Q: What does HSE give for CsKGa2O4 (space group #61)?
A: The calculated E_gap is 4.76 eV.